DFT results

periclase (MgO), point defect Hf_{Mg}, charge +1, 1 unpaired electron, no free-carrier scattering, 1e20 defects/cm³ / r²SCAN + T-matrix and Boltzmann transport (remark: this method missed its lab check on dopants that give free carriers; leaves out scattering by the defect's spin or reorientation) / average mass-only phonon-defect scattering rate at 2 THz: 8.5 ns⁻¹ / average mass-only phonon-defect scattering rate at 3 THz: 320 ns⁻¹ / average mass-only phonon-defect scattering rate at 4 THz: 230 ns⁻¹ / average mass-only phonon-defect scattering rate at 6 THz: 48 ns⁻¹ / average mass-only phonon-defect scattering rate at 8 THz: 27 ns⁻¹ / average mass-only phonon-defect scattering rate at 12 THz: 22 ns⁻¹
wurtzite ZnO (space group #186), point defect N_{O}, charge +1, 2 unpaired electrons, no free-carrier scattering, 1e20 defects/cm³ / PBEsol (partly with r²SCAN force constants) + T-matrix and Boltzmann transport (remark: the same calculation in r2SCAN missed its lab check on dopants that give free carriers; leaves out scattering by the defect's spin or reorientation; from a small supercell, whose images affect the defect strongly; the longest shear waves are probably too slow; sensitive to a small gap between the defect's levels) / average mass-only phonon-defect scattering rate at 0.5 THz: 1.1e-05 ns⁻¹ / average mass-only phonon-defect scattering rate at 1 THz: 0.00016 ns⁻¹
zinc blende InAs (space group #216), point defect Mo_{In}, charge +1, 2 unpaired electrons, no free-carrier scattering, 1e20 defects/cm³ / PBEsol (partly with r²SCAN force constants) + T-matrix and Boltzmann transport (remark: the same calculation in r2SCAN missed its lab check on dopants that give free carriers; leaves out scattering by the defect's spin or reorientation; the host's gap nearly or wholly closes in this functional) / average mass-only phonon-defect scattering rate at 0.5 THz: 0.0021 ns⁻¹ / average mass-only phonon-defect scattering rate at 1 THz: 0.069 ns⁻¹ / average mass-only phonon-defect scattering rate at 1.5 THz: 1.6 ns⁻¹ / average mass-only phonon-defect scattering rate at 2 THz: 1.9 ns⁻¹